Simulation summary

We ran DFT-HSE06 on a (10-10) slab of Na₃Sr₃Sb₂Bi (thickness ≈ 14 Å, indices referred to the ordered cell, Ba substituted for the outermost Sr) and found that its calculated E_g (direct) is 0.885 eV.